[PET-OMat-S+D3(BJ) (machine-learned potential)] SiSSe in No. 12: average volume per atom = 26 A^3/atom
[rMS-RPBEl] BaPtZnGa₂ in No. 119: average volume per atom = 22 A^3/atom